DFT results

Compound  Space group  System  Method  Remark  Substitution energy E_sub [eV]
CaLaAl2Si2  P-3m1  Zr substituting for Ca, 1 in 4  r2SCAN meta-GGA  -  0.2
As3GaIn6Sb4  #1  phosphorus dopant on an arsenic site (next to 1 Ga and 3 In), 1 in 6  PET-OMat-S (machine-learned potential)  -  0.1
In4Al3Sb7  Imm2  Pb substituting for In (site 2 of 2), 1 in 8  r2SCAN meta-GGA  -  1.1
GeSi7Sn4  #1  gallium dopant on a tin site (site 2 of 4), 1 in 12  DFT (PBEsol)  -  -0.3
cubic antiperovskite Ba3OSn  -  selenium dopant on an oxygen site, 1 in 8  MACE-MPA-0+D3(BJ) (machine-learned potential)  -  3.6
Ti3Ni4  R-3  Lu substituting for Ti, 1 in 12  SOGGA  doubtful: it includes the strain energy of another functional's geometry  0.4
Al6As5Sb  #25  germanium dopant on an aluminum site (site 1 of 4), 1 in 12  r2SCAN meta-GGA  -  1.9
Hf2ZrTiO8 (hafnium zirconium titanium oxide)  #111  vanadium dopant on a titanium site, 1 in 4  DFT (PBEsol)  -  2.6
Pb5CdS6  C2/m  In substituting for Pb (site 3 of 3), 1 in 15  MACE-MPA-0 (machine-learned potential)  -  0.2
BrINbSe2  #2  tellurium dopant on an iodine site, 1 in 6  DFT-LDA  doubtful: it includes the strain energy of another functional's geometry  1.6
La2ZnTiO6  P21/c  Sc substituting for La, 1 in 8  vdW-DF-cx  doubtful: it includes the strain energy of another functional's geometry  1.1
PdNiIn4  Fmmm  Pb substituting for In, 1 in 16  HSE06 hybrid DFT  -  0.5
Mo3S4TaTe4  #6  antimony dopant on a tellurium site (site 3 of 4), 1 in 8  vdW-DF2  doubtful: it includes the strain energy of another functional's geometry  0.9
MgMoN2 (magnesium molybdenum nitride)  #194  antimony dopant on a magnesium site, 1 in 8  r2SCAN meta-GGA  -  7.8
tetragonal strontium titanium trioxide  -  bromine dopant on an oxygen site (6-fold site), 1 in 24  DFT (PBEsol)  -  5.0
β-Y2Si2O7  C2/m  Sr substituting for Y, 1 in 6  BEEF-vdW  -  3.9